Simulation summary

Calculations on a Si dangling bond (backed by three N) near the interface of SiO2 on Si3N4 (2.0 Å into the amorphous Si3N4 from interface 1) with DFT-HSE06 (remark: one site in one model; this method missed its lab check) yield a vertical level above valence band of amorphous Si3N4 (charge 0 to -1) of 4.01 eV, a relaxation energy after the vertical transition (charge 0 to -1) of 1.23 eV, a vertical level above valence band of amorphous Si3N4 (charge -1 to 0) of 1.53 eV, a relaxation energy after the vertical transition (charge -1 to 0) of 1.25 eV and a mass-weighted displacement ΔQ between the charge states (0/-1) of 1.9 amu^½ Å. Calculations on the band of the bend of OH bonded to two Sn (the higher in wavenumber of 2 such; 6 modes per cell) on hydroxylated rutile SnO2(110), with 4.7 terminal OH and 4.7 bridging OH per nm² (1.3 nm² cell) with r2SCAN+rVV10 (remark: not checked against measurements) yield an infrared intensity (per cell, field normal to the surface) of 6.4 km/mol. Calculations on gaseous GeMe3(OPh) (name: trimethyl(phenoxy)germane) with ωB97X-D3(BJ) yield a zero-point energy of 5.618 eV. Calculations on the reaction AlMe2(OiPr) → AlMe2* + OiPr* (AlMe2(OiPr) = isopropoxodimethylaluminium) on bare Mo(110) (1.12 nm² cell) with r2SCAN+rVV10 (remark: other bonds change too) yield a Al-O distance at the transition state (a bond that the reaction breaks) of 2.57 Å and a lower bound on the transition state's imaginary frequency of 209 cm-1. With rev-vdW-DF2, we obtain for the elementary step SiH3F* + * → SiH2F* + H* on Mo5Si3(110) with Si termination (remark: the barrier may be too low, as DFT didn't follow the whole path; it probably has a faster way to split) a Si-H distance in the transition state (breaking bond) of 1.90 Å, a magnitude of the transition state's imaginary frequency (rigid slab) of 150 cm-1, a net Bader charge on the adsorbate in the transition state of -0.43 e and a zero-point correction to the forward barrier of -0.04 eV. Calculations on Cu_5/m-ZrO2(-111) (clean surface) (lowest form found, unreacted with the surface) with r2SCAN+rVV10 (remark: this method missed its lab check) yield a binding energy per atom against isolated adatoms (positive if bound) of 1.17 eV, an energy to detach one atom as an isolated adatom of 1.40 eV, an energy per atom relative to the bulk metal of 1.33 eV, a binding energy per atom against free atoms (positive if bound) of 2.80 eV and an energy to split into adsorbed clusters of 3 and 2 atoms of 1.60 eV. Calculations on dissociative electron attachment to gas-phase BF(NH2)2 yielding F⁻ and B(NH2)2 with r2SCAN-D4//ωB97X-D3(BJ) (remark: not checked against measurements) yield a thermochemical threshold energy at 0 K of 3.74 eV. With rev-vdW-DF2, we obtain for the band of the scissor of CH2 bonded to C and N (mixed with the antisymmetric deformation of CH3 bonded to C; 2 modes per cell) at the reacting site after the step O-H* + O-Hf(NEtMe)3* → (O)2Hf(NEtMe)2* + HNEtMe (earlier: Hf(NEtMe)4 binds at O-H and loses NEtMe as HNEtMe) on amorphous SiO2 with 4.1 OH per nm² (1.5 nm² cell) (remark: not checked against measurements; one small patch, and a learned potential made the glass; the product may have lower forms) an infrared intensity (per cell, field normal to the surface) of 2.2 km/mol. With optB88-vdW//PBE0-D3(BJ), we obtain for the gas-phase reaction Ru(chd)(CO)3 → Ru(chd)(CO)2 + CO (chd: 1,3-cyclohexadiene) (remark: the same calculation in ωB97M-V missed its lab check) a reaction enthalpy at 298 K of 170.0 kJ/mol. Calculations on the Va_As–Si_Ga pair in cubic GaAs (net spin 1 μB at charge +1 and 0 μB at charge 0) with DFT-HSE06 (remark: one charge is never the lowest (negative U); such energies were too low in their lab check) yield a vertical emission energy if radiative (electron capture at charge +1) of 0.75 eV, a vertical photoionization energy (electron release from charge 0) of 1.31 eV and a vertical photoionization energy (hole release from charge +1) of 0.60 eV. With LAK on r2SCAN geometries, we obtain for an O atom (bonded to 1 In and 2 Zn at 1.92 to 2.04 Å) in amorphous InGaZnO4 (defect-free, quenched sample 7) (remark: such values missed their lab check; a learned potential made the glass) a quadrupole coupling C_Q of ¹⁷O of 5.49 MHz. With r2SCAN molecular dynamics, we obtain for one impact of a neutral 5 eV Cl atom on bare W(110) (incident along the normal, aimed at a point 0.1 Å from the highest W atom, on a line that passes 0.10 Å from W at the top and 1.48 Å from W 2.1 Å below the top, slab at 0 K, depths below the host's highest atom, negative above it) (remark: one trajectory, not a mean) a gain in potential energy (at 1.3 fs) of -1.62 eV, a gain in potential energy (at 11.5 fs) of -2.66 eV, a gain in potential energy (at 21 fs) of -3.37 eV, a gain in potential energy (at 33.6 fs) of 4.40 eV, a gain in potential energy (at 37.1 fs) of 2.09 eV and a gain in potential energy (at 50.1 fs) of -2.81 eV. Calculations on the product complex of the gas-phase abstraction TiCpCl3 + CH3 → TiCpCl2 + CH3Cl (doublet) with ωB97X-D3(BJ) yield a Ti-Cl distance (bond that the reaction breaks) of 2.56 Å, a Ti-Cl Mayer bond order (bond that the reaction breaks) of 0.38, a C-Cl distance (bond that the reaction forms) of 1.79 Å and a C-Cl Mayer bond order (bond that the reaction forms) of 0.90. Calculations on LiSn (P2/m) (r2SCAN structure, axes b < a < c) with LAK + Boltzmann transport with a constant mean free path (remark: the same calculation in r2SCAN missed its lab check; so anisotropic that a polycrystal's value can lie far from the mean) yield an apparent carrier density from the size of the mean Hall coefficient at 295 K of 4.65 ×10²² cm⁻³ and a Hall mobility at 295 K per nm of mean free path of 0.978 cm²/(V s). Calculations on C on O's site in HfO2 (Pca21) (charge -1, spin 1/2, on the O site with 4 Hf at a mean 2.18 Å, about C1 symmetry, nucleus: C with 4 Hf at 2.13 to 2.21 Å, part of the defect and with the most spin) with PBEsol on HSE06 geometries (remark: the electron may be partly the host's own) yield an isotropic ¹³C hyperfine coupling a of 32.5 MHz, an axial ¹³C hyperfine coupling b (A∥ = a + 2b) of 53.3 MHz and a net spin on the atom (in its Voronoi cell) of 0.614 electrons. With vdW-DF2, we obtain for AlHMe2 adsorbed on Ru(0001), with a quarter layer of O in hcp hollows (2×2) (coverage 0.99 per nm², intact) (remark: partly dissociated, with a bond stretched by over 18%; at best metastable, as a reacted form is lower in r2SCAN+rVV10) a shortest bond from adsorbate H to surface Ru of 1.74 Å. Calculations on amorphous In–Ga mixed oxide, In:Ga = 3:1 in at.% with TASK (remark: a learned potential made the glass; not checked against measurements) yield a mean electron effective mass of 0.259 m_e. With r2SCAN-D4/SMD//B3LYP-D4 with no outer waters, we obtain for the aqueous conversion of [Hf(C2H5NO2)(OH)2(H2O)3]²⁺ (distorted pentagonal bipyramidal, singlet, ligand bound by 2 carboxyl O, protonated at amine N) to [Hf(C2H5NO2)(OH)2(H2O)4]²⁺ (capped trigonal prismatic, singlet, ligand bound by 1 carboxyl O, protonated at amine N) (balanced by liquid water; ligand, in any protonation state: glycinate) (remark: not checked against measurements) a standard Gibbs energy change at 25 °C of 12.1 kJ/mol. With ωB97M-V/SMD//B3LYP-D4, we obtain for the reaction of H3O⁺(aq) with the SiO2 model cluster Si(OH)3-OSi(OH)3 that hydrolyzes the Si–O bond (1 further explicit water, etchant at 1 mol/L, associative path) (remark: this method missed its lab check; the change with temperature is unreliable; with so few waters the separated reactants lie too high, so the etchant seems too reactive) a Gibbs energy barrier at 80 °C (largest rise from the reactants or any minimum reached first) of 91.7 kJ/mol, a log10 of the Eyring rate per bond in s⁻¹ (80 °C, 1 mol/L of etchant) of -0.7, a Gibbs energy barrier at 160 °C (largest rise from the reactants or any minimum reached first) of 104.3 kJ/mol and a log10 of the Eyring rate per bond in s⁻¹ (160 °C, 1 mol/L of etchant) of 0.4. Calculations on the reaction N-[C3H7Cl2Si]* + HfCl4 → N-HfCl3* + [C3H7Cl2Si]Cl at a full inhibitor layer of trichloro(propyl)silane (bound by Si(nPr)Cl3 + H* → SiC3H7Cl2* + HCl; 2.6 per nm²), less one molecule per cell, on amorphous Si3N4 with surface densities of 4.3 NH2 and 4.3 NH per nm² (1.16 nm² cell, gas at 10 Pa) with transition-state theory on ωB97M-V//r2SCAN+rVV10 (remark: not checked against measurements; an unconfirmed saddle; its edge-sharing tetrahedra may be unusually reactive; one patch of a glass that a learned potential made; the slab has a lower form; with estimated vibrations) yield a log10 of the net rate per site in s⁻¹, ignoring competing reactions (150 °C) of -9.6, a log10 of the net rate per site in s⁻¹, ignoring competing reactions (250 °C) of -8.1 and a log10 of the net rate per site in s⁻¹, ignoring competing reactions (350 °C) of -7.1. With ωB97M-V//ωB97X-D3(BJ), we obtain for the gas-phase dissociation MgH(OiPr)⁺ → Mg(OiPr) + H⁺ (remark: not checked against measurements) a dissociation energy at 0 K of 7.71 eV. With r2SCAN+rVV10, we obtain for XeF2 adsorbate on the (010) face of fluorinated β-Ga2O3, 2.9 terminal F/nm² and 8.7 bridging F/nm² (coverage 0.73 per nm², intact) (remark: the surface is metastable, as it has a lower form) a deformation energy of the surface of 0.40 eV, a deformation energy of the adsorbate of 0.21 eV, an interaction energy of the deformed adsorbate and surface of -1.88 eV, a nonlocal dispersion term of the adsorption energy of -0.24 eV, a zero-point energy change on adsorption of 0.03 eV and a highest harmonic wavenumber of the adsorbate of 587 cm-1. Calculations on gaseous CF3OCHF2 (name: difluoromethyl trifluoromethyl ether) with r2SCAN-D4//ωB97X-D3(BJ) (remark: not checked against measurements) yield an adiabatic electron affinity (the anion is in loosely held pieces) of 0.67 eV and an anion vertical detachment energy (the anion is in loosely held pieces) of 4.64 eV. Calculations on the recoil ejection of SiCl3 from the surface of Si(111), with one H on each top Si atom, then modified (added HCl: 5.2 per nm²) (kick along the outward normal to the group SiCl3 as a whole, which has 1 Si-Si bond to the surface and whose Si lies 1.72 Å below the highest atom, 1.15 nm² cell at 0 K) with r2SCAN molecular dynamics (remark: this method missed its lab check on differences between elements' cohesive energies; the threshold for a recoil of one of its atoms alone could be quite different) yield a threshold recoil energy (at which the Si leaves as SiCl3(SiH2)) of 5.79 eV.